Calculated properties

initially bare Mo(110), then modified (added N: 3.6 per nm²), recoil ejection of Mo from the surface, kick along the outward normal to the Mo atom, which has 10 Mo-Mo and 1 Mo-N bonds to the surface and lies 1.08 Å below the highest atom, 0.84 nm² cell at 0 K, one trajectory after a recoil of 11.49 eV by r²SCAN molecular dynamics => restoring force on Mo at 100.73 fs 2.75 eV/Å, restoring force on Mo at 131.6 fs 1.17 eV/Å, restoring force on Mo at 170.08 fs 0.64 eV/Å, restoring force on Mo at 226.22 fs 0.23 eV/Å